Simulation summary

According to binary-encounter-Bethe (BEB) theory on Hartree-Fock orbitals with an ωB97M-V threshold, gaseous SbEt2 (name: diethylantimony) (remark: not checked against measurements) has an electron collisional ionisation rate coefficient in a Maxwellian plasma with kT_e = 2 eV of 9.9e-16 m³/s, an electron collisional ionisation rate coefficient in a Maxwellian plasma with kT_e = 3 eV of 5.7e-15 m³/s, an electron collisional ionisation rate coefficient in a Maxwellian plasma with kT_e = 5 eV of 2.9e-14 m³/s and an electron collisional ionisation rate coefficient in a Maxwellian plasma with kT_e = 10 eV of 1.3e-13 m³/s.

According to binary-encounter-Bethe (BEB) theory on Hartree-Fock orbitals with an ωB97M-V threshold, gaseous PtO(OH) (name: hydroxooxoplatinum) (remark: not checked against measurements; its ionization threshold is unsure; Hartree-Fock's electronic state may differ from DFT's) has an electron collisional ionisation rate coefficient in a Maxwellian plasma with kT_e = 2 eV of 1.1e-16 m³/s, an electron collisional ionisation rate coefficient in a Maxwellian plasma with kT_e = 3 eV of 1.1e-15 m³/s, an electron collisional ionisation rate coefficient in a Maxwellian plasma with kT_e = 5 eV of 8.1e-15 m³/s and an electron collisional ionisation rate coefficient in a Maxwellian plasma with kT_e = 10 eV of 4.8e-14 m³/s.

At the binary-encounter-Bethe (BEB) theory on Hartree-Fock orbitals with an ωB97M-V threshold level, gaseous ZnMe(vinyl) (name: methyl(vinyl)zinc) (remark: not checked against measurements) shows an electron collisional ionisation rate coefficient in a Maxwellian plasma with kT_e = 2 eV of 3.4e-16 m³/s, an electron collisional ionisation rate coefficient in a Maxwellian plasma with kT_e = 3 eV of 2.5e-15 m³/s, an electron collisional ionisation rate coefficient in a Maxwellian plasma with kT_e = 5 eV of 1.5e-14 m³/s and an electron collisional ionisation rate coefficient in a Maxwellian plasma with kT_e = 10 eV of 7.7e-14 m³/s.

At the binary-encounter-Bethe (BEB) theory on Hartree-Fock orbitals with an ωB97M-V threshold level, gaseous GaMe2(NEtMe) (name: (ethylmethylamido)dimethylgallium) (remark: not checked against measurements) shows an electron collisional ionisation rate coefficient in a Maxwellian plasma with kT_e = 2 eV of 6.3e-16 m³/s, an electron collisional ionisation rate coefficient in a Maxwellian plasma with kT_e = 3 eV of 4.2e-15 m³/s, an electron collisional ionisation rate coefficient in a Maxwellian plasma with kT_e = 5 eV of 2.5e-14 m³/s and an electron collisional ionisation rate coefficient in a Maxwellian plasma with kT_e = 10 eV of 1.3e-13 m³/s.

According to binary-encounter-Bethe (BEB) theory on Hartree-Fock orbitals with an ωB97M-V threshold, gaseous AlH(OSiMe3) (name: hydrido(trimethylsiloxo)aluminium) (remark: not checked against measurements) has an electron collisional ionisation rate coefficient in a Maxwellian plasma with kT_e = 2 eV of 6.7e-16 m³/s, an electron collisional ionisation rate coefficient in a Maxwellian plasma with kT_e = 3 eV of 4.2e-15 m³/s, an electron collisional ionisation rate coefficient in a Maxwellian plasma with kT_e = 5 eV of 2.4e-14 m³/s and an electron collisional ionisation rate coefficient in a Maxwellian plasma with kT_e = 10 eV of 1.2e-13 m³/s.

According to binary-encounter-Bethe (BEB) theory on Hartree-Fock orbitals with an ωB97M-V threshold, gaseous B(SMe)3 (name: tris(methanethiolato)borane) (remark: not checked against measurements) has an electron collisional ionisation rate coefficient in a Maxwellian plasma with kT_e = 2 eV of 8.9e-16 m³/s, an electron collisional ionisation rate coefficient in a Maxwellian plasma with kT_e = 3 eV of 6.1e-15 m³/s, an electron collisional ionisation rate coefficient in a Maxwellian plasma with kT_e = 5 eV of 3.5e-14 m³/s and an electron collisional ionisation rate coefficient in a Maxwellian plasma with kT_e = 10 eV of 1.6e-13 m³/s.

At the binary-encounter-Bethe (BEB) theory on Hartree-Fock orbitals with an ωB97M-V threshold level, gaseous SiCl2(thf) (name: dichloro(tetrahydrofuran)silicon) (remark: not checked against measurements) shows an electron collisional ionisation rate coefficient in a Maxwellian plasma with kT_e = 2 eV of 6.6e-16 m³/s, an electron collisional ionisation rate coefficient in a Maxwellian plasma with kT_e = 3 eV of 4.6e-15 m³/s, an electron collisional ionisation rate coefficient in a Maxwellian plasma with kT_e = 5 eV of 2.8e-14 m³/s and an electron collisional ionisation rate coefficient in a Maxwellian plasma with kT_e = 10 eV of 1.4e-13 m³/s.

According to binary-encounter-Bethe (BEB) theory on Hartree-Fock orbitals with an ωB97M-V threshold, gaseous AsHI (name: hydridoiodoarsenic) (remark: not checked against measurements) has an electron collisional ionisation rate coefficient in a Maxwellian plasma with kT_e = 2 eV of 5.9e-16 m³/s, an electron collisional ionisation rate coefficient in a Maxwellian plasma with kT_e = 3 eV of 4e-15 m³/s, an electron collisional ionisation rate coefficient in a Maxwellian plasma with kT_e = 5 eV of 2.2e-14 m³/s and an electron collisional ionisation rate coefficient in a Maxwellian plasma with kT_e = 10 eV of 9.1e-14 m³/s.

At the binary-encounter-Bethe (BEB) theory on Hartree-Fock orbitals with an ωB97M-V threshold level, gaseous Nb(SH)4 (name: tetrakis(sulfanyl)niobium) (remark: not checked against measurements; Hartree-Fock's electronic state may differ from DFT's) shows an electron collisional ionisation rate coefficient in a Maxwellian plasma with kT_e = 2 eV of 7.7e-16 m³/s, an electron collisional ionisation rate coefficient in a Maxwellian plasma with kT_e = 3 eV of 5.6e-15 m³/s, an electron collisional ionisation rate coefficient in a Maxwellian plasma with kT_e = 5 eV of 3.3e-14 m³/s and an electron collisional ionisation rate coefficient in a Maxwellian plasma with kT_e = 10 eV of 1.6e-13 m³/s.

According to binary-encounter-Bethe (BEB) theory on Hartree-Fock orbitals with an ωB97M-V threshold, gaseous MoH2Cl2 (name: dichlorodihydridomolybdenum) (remark: not checked against measurements; Hartree-Fock's electronic state may differ from DFT's) has an electron collisional ionisation rate coefficient in a Maxwellian plasma with kT_e = 2 eV of 1.9e-16 m³/s, an electron collisional ionisation rate coefficient in a Maxwellian plasma with kT_e = 3 eV of 1.8e-15 m³/s, an electron collisional ionisation rate coefficient in a Maxwellian plasma with kT_e = 5 eV of 1.4e-14 m³/s and an electron collisional ionisation rate coefficient in a Maxwellian plasma with kT_e = 10 eV of 7.6e-14 m³/s.

According to binary-encounter-Bethe (BEB) theory on Hartree-Fock orbitals with an ωB97M-V threshold, gaseous AlHBr2 (name: dibromohydridoaluminium) (remark: not checked against measurements) has an electron collisional ionisation rate coefficient in a Maxwellian plasma with kT_e = 2 eV of 2.6e-16 m³/s, an electron collisional ionisation rate coefficient in a Maxwellian plasma with kT_e = 3 eV of 2.5e-15 m³/s, an electron collisional ionisation rate coefficient in a Maxwellian plasma with kT_e = 5 eV of 1.7e-14 m³/s and an electron collisional ionisation rate coefficient in a Maxwellian plasma with kT_e = 10 eV of 8.6e-14 m³/s.

At the binary-encounter-Bethe (BEB) theory on Hartree-Fock orbitals with an ωB97M-V threshold level, gaseous MoBr(CO)2 (name: bromodicarbonylmolybdenum) (remark: not checked against measurements; Hartree-Fock's electronic state may differ from DFT's; a ground state's spin is unsure) shows an electron collisional ionisation rate coefficient in a Maxwellian plasma with kT_e = 2 eV of 4.6e-16 m³/s, an electron collisional ionisation rate coefficient in a Maxwellian plasma with kT_e = 3 eV of 3.4e-15 m³/s, an electron collisional ionisation rate coefficient in a Maxwellian plasma with kT_e = 5 eV of 2e-14 m³/s and an electron collisional ionisation rate coefficient in a Maxwellian plasma with kT_e = 10 eV of 9.7e-14 m³/s.